Simulation summary

Calculations on copper at the Σ11 [1-10](332) symmetrical tilt grain boundary in body-centered cubic molybdenum (substituting for Mo, 1.07 solute atoms per nm²) with r2SCAN yield a minimum Cu-Mo distance of 2.51 Å, a Bader partial charge on the Cu solute of -0.59 e and an expansion normal to the boundary relative to the clean boundary of -0.05 Å.